Calculated properties

[r2SCAN] Si dangling-bond center (•Si≡N3) with its Si replaced by Sb near the interface between SiO2 and the underlying Si3N4, 2.0 Å into the amorphous Si3N4 from interface 1 (remark: one site in one model; the glass itself may hold the carrier; the defect moves or rebonds away from this site; the same calculation in HSE06 missed its lab check): transition level above valence band of amorphous Si3N4 (0/-2) = 3.01 eV